Calculated properties

crystal	space group	functional	K<sub>0</sub> [GPa]
triclinic Ti<sub>2</sub>ZrO<sub>6</sub>	P1, no. 1	r2SCAN meta-GGA	176
triclinic AgOF	P-1, no. 2	r2SCAN meta-GGA	30